DFT results

- orthorhombic Lu₂Ni₂Pb (Cmmm): r2SCAN+rVV10 volume per atom 19.3 Å³ per atom